First-principles data

## Re6GaIr in P4/nmm, #129, 2:2 superlattice
PET-OMat-S (machine-learned potential) results
shear modulus (Hill average): 92.91 GPa
Young's modulus (Hill average): 250.0 GPa
Poisson's ratio (Hill average): 0.346
longitudinal speed of sound in a polycrystal: 4.550 km/s
transverse speed of sound in a polycrystal: 2.210 km/s
elastic Debye temperature: 299.5 K

## Cs2V2I3Br3 in P-6m2, 1 + 1 superlattice
PET-OMat-S+D3(BJ) (machine-learned potential) results
shear modulus (Hill average): 6.57 GPa
Young's modulus (Hill average): 17.14 GPa
highest zone-centre vibration of the computed cell: 255.7 cm⁻¹
Poisson's ratio (Hill average): 0.303
longitudinal speed of sound in a polycrystal: 2.245 km/s
transverse speed of sound in a polycrystal: 1.193 km/s

## HfMgZn4 in Pmma, 2 + 2 superlattice
PET-MAD-S 1.6 (machine-learned potential) results
shear modulus (Hill average): 48.73 GPa
Young's modulus (Hill average): 123.2 GPa
Poisson's ratio (Hill average): 0.264
longitudinal speed of sound in a polycrystal: 4.357 km/s
transverse speed of sound in a polycrystal: 2.467 km/s
elastic Debye temperature: 323.8 K

## diamond-cubic Ge in Fd-3m
GFN1-xTB (tight binding) results
shear modulus (Hill average): 34.38 GPa
Young's modulus (Hill average): 88.55 GPa
elastic constant C11: 105.8 GPa
elastic constant C12: 51.44 GPa
elastic constant C44: 40.24 GPa
measured: shear modulus = 54.6 GPa, Young's modulus = 133 GPa (single crystal, 298 K, whisker, along its axis), C11 = 129 GPa (single crystal, 300 K), C12 = 48 GPa (cubic, single crystal, 298 K), C44 = 66.8 GPa (single crystal, 298 K)

## ordered GaSb0.5As0.5 in P-4m2, #115, 3:3 superlattice
GGA-PBE results
remark: doubtful: the k-mesh, or the interpolation on it, may be too coarse
shear modulus (Hill average): 31.14 GPa
Young's modulus (Hill average): 77.78 GPa
Poisson's ratio (Hill average): 0.249
Vickers hardness (empirical estimate): 4.701 GPa
longitudinal speed of sound in a polycrystal: 4.229 km/s
transverse speed of sound in a polycrystal: 2.444 km/s

## Fe2PtNi in P4/mmm, #123
PET-OMat-S (machine-learned potential) results
shear modulus (Hill average): 89.96 GPa
Young's modulus (Hill average): 230.1 GPa
elastic constant C11: 224.5 GPa
elastic constant C12: 135.1 GPa
elastic constant C13: 136.8 GPa
elastic constant C33: 310.2 GPa

## CsRbSe in P4/nmm, #129, 1:1 superlattice
GGA-PBE results
shear modulus (Hill average): 5.82 GPa
Young's modulus (Hill average): 15.19 GPa
Poisson's ratio (Hill average): 0.304
longitudinal speed of sound in a polycrystal: 2.450 km/s
transverse speed of sound in a polycrystal: 1.299 km/s
elastic Debye temperature: 119.2 K

## In2GaAlSb2As2 in P-4m2, #115, 4:4 superlattice
PET-MAD-S 1.6 (machine-learned potential) results
shear modulus (Hill average): 27.39 GPa
Young's modulus (Hill average): 70.04 GPa
elastic constant C11: 94.96 GPa
elastic constant C12: 23.22 GPa
elastic constant C13: 39.88 GPa
elastic constant C33: 78.13 GPa

## ordered Mo0.5W0.5O3 in P21/m, #11, 2:2 superlattice
SevenNet-0 (machine-learned potential) results
shear modulus (Hill average): 79.48 GPa
Young's modulus (Hill average): 203.8 GPa

## ZrTaGe2Si2 in P2, #3, 2:2 superlattice
PET-MAD-S 1.6 (machine-learned potential) results
shear modulus (Hill average): 95.75 GPa
Young's modulus (Hill average): 231.7 GPa
Poisson's ratio (Hill average): 0.210
longitudinal speed of sound in a polycrystal: 5.674 km/s
transverse speed of sound in a polycrystal: 3.439 km/s
elastic Debye temperature: 447.3 K

## Hf2WMoSi4 in Pmm2, #25
PET-MAD-S 1.6 (machine-learned potential) results
shear modulus (Hill average): 75.83 GPa
Young's modulus (Hill average): 197.0 GPa
highest zone-centre vibration of the computed cell: 404.7 cm⁻¹
Poisson's ratio (Hill average): 0.299
longitudinal speed of sound in a polycrystal: 5.259 km/s
transverse speed of sound in a polycrystal: 2.818 km/s

## CdHgSSe in P222, #16, 2:2 superlattice
Stillinger-Weber (force field) results
shear modulus (Hill average): 27.96 GPa
Young's modulus (Hill average): 72.31 GPa
Poisson's ratio (Hill average): 0.293
longitudinal speed of sound in a polycrystal: 3.785 km/s
transverse speed of sound in a polycrystal: 2.048 km/s
elastic Debye temperature: 228.5 K

## Ni2MnFe in P-6m2, 1 + 1 superlattice
MEAM (force field) results
shear modulus (Hill average): 67.02 GPa
Young's modulus (Hill average): 177.7 GPa
elastic constant C11: 273.4 GPa
elastic constant C12: 136.5 GPa
elastic constant C13: 109.2 GPa
elastic constant C33: 276.4 GPa

## ordered EuS0.5Te0.5 in P4/mmm, #123
PET-OMat-S (machine-learned potential) results
shear modulus (Hill average): 27.87 GPa
Young's modulus (Hill average): 68.07 GPa
elastic constant C11: 76.44 GPa
elastic constant C12: 36.25 GPa
elastic constant C13: 9.20 GPa
elastic constant C33: 103.8 GPa

## Cd4TeSSe2 in P3m1, 1 + 1 superlattice
Stillinger-Weber (force field) results
shear modulus (Hill average): 28.34 GPa
Young's modulus (Hill average): 71.72 GPa
elastic constant C11: 87.91 GPa
elastic constant C12: 32.30 GPa
elastic constant C13: 30.04 GPa
elastic constant C33: 97.93 GPa

## Pb3CdTe2Se2 in Cm, #8, 1:1 superlattice
MACE-MPA-0 (machine-learned potential) results
shear modulus (Hill average): 15.64 GPa
Young's modulus (Hill average): 41.35 GPa
highest zone-centre vibration of the computed cell: 123.2 cm⁻¹
Poisson's ratio (Hill average): 0.322
longitudinal speed of sound in a polycrystal: 2.791 km/s
transverse speed of sound in a polycrystal: 1.429 km/s

## Ti6AlInC2 in P4/mmm, 1 + 1 superlattice
PET-OMAD-S (machine-learned potential) results
shear modulus (Hill average): 85.20 GPa
Young's modulus (Hill average): 214.1 GPa

## Cd2MgZnS2Se2 in P3m1, 1 + 1 superlattice
MACE-MPA-0 (machine-learned potential) results
shear modulus (Hill average): 17.02 GPa
Young's modulus (Hill average): 45.74 GPa
elastic constant C11: 72.00 GPa
elastic constant C12: 41.03 GPa
elastic constant C13: 30.98 GPa
elastic constant C33: 89.70 GPa

## FeCoSb2PS in Pm, #6, 1:1 superlattice
PET-OMat-S (machine-learned potential) results
shear modulus (Hill average): 68.51 GPa
Young's modulus (Hill average): 170.2 GPa
highest zone-centre vibration of the computed cell: 376.4 cm⁻¹

## yttrium niobate (YNbO4) in P2/c, #13
MACE-MPA-0 (machine-learned potential) results
shear modulus (Hill average): 59.61 GPa
Young's modulus (Hill average): 156.9 GPa
highest zone-centre vibration of the computed cell: 756.2 cm⁻¹
Poisson's ratio (Hill average): 0.317
longitudinal speed of sound in a polycrystal: 6.446 km/s
transverse speed of sound in a polycrystal: 3.340 km/s

## Ga2AlInO6 in Pm, #6, 2:2 superlattice
SevenNet-l3i5 (machine-learned potential) results
shear modulus (Hill average): 52.06 GPa
Young's modulus (Hill average): 139.2 GPa
Poisson's ratio (Hill average): 0.337
longitudinal speed of sound in a polycrystal: 6.229 km/s
transverse speed of sound in a polycrystal: 3.089 km/s
elastic Debye temperature: 457.5 K

## LaYCF in P3m1, #156, 3:3 superlattice
PET-MAD-S 1.6 (machine-learned potential) results
shear modulus (Hill average): 51.11 GPa
Young's modulus (Hill average): 125.0 GPa

## Pb2CSi in R3m
PET-MAD-S 1.6 (machine-learned potential) results
shear modulus (Hill average): 26.71 GPa
Young's modulus (Hill average): 69.23 GPa
elastic constant C11: 92.46 GPa
elastic constant C12: 35.36 GPa
elastic constant C13: 35.65 GPa
elastic constant C33: 112.9 GPa

## ordered Sn0.5Si0.5O2 in F-43m, #216
GGA-PBEsol results
shear modulus (Hill average): 22.19 GPa
Young's modulus (Hill average): 62.36 GPa
elastic constant C11: 124.3 GPa
elastic constant C12: 101.9 GPa
elastic constant C44: 34.98 GPa
highest zone-centre vibration of the computed cell: 1080 cm⁻¹